With HSE12s, we obtain for Ta5Zr in Cmmm a mean density of states in a window of roughly ±0.2 eV centred on EF of 1.145 states/eV per atom.
With HSE12, we obtain for LaPtAl4Ge2 in R-3m, rhombohedral a mean density of states in a window of roughly ±0.2 eV centred on EF of 0.145 states/eV per atom.